- Tl₄Au₃Te₄ (space group C2/m): r²SCAN+rVV10 magnetization M 0.00 μ_B/atom